## In-Ga-O in the amorphous phase (In:Ga at. ratio 1:2), interstitial H (charge 0; as H on metal; nearest metals Ga at 2.0 Å, Ga at 2.7 Å, Ga at 2.8 Å, Ga at 3.0 Å and Ga at 3.1 Å)
DFT-HSE06 results
remark: not checked against measurements; a learned potential made the glass
−U/2 with U = E(q+1) + E(q−1) − 2E(q), positive if this form is never stable, counting only the hydride at -1: 2.00 eV

## Ga-Zn-O in the amorphous phase (Ga:Zn at. ratio 2:1), O vacancy holding one H (charge 0; as H on metal; the missing O was bonded to 3 Ga; nearest metals Ga at 2.2 Å, Ga at 2.3 Å, Ga at 2.4 Å, Ga at 2.7 Å and Zn at 3.0 Å)
DFT-HSE06 results
remark: not checked against measurements; a learned potential made the glass
Eq − ½(E_(q−1) + E_(q+1)) (> 0: charge state q never stable): 1.40 eV

## low-density a-InGaZnO4 model with ρ = 4.75 g·cm⁻³, O vacancy with one H 3.1 Å away (charge 0; as H on metal; the missing O was bonded to 1 In, 1 Ga and 1 Zn; the metals nearest to the vacant site are In at 1.7 Å, Zn at 2.2 Å, Zn at 3.2 Å, In at 3.4 Å and Ga at 3.4 Å)
DFT-HSE06 results
remark: not checked against measurements; a learned potential made the glass
Eq − ½(E_(q−1) + E_(q+1)) (> 0: charge state q never stable): 0.06 eV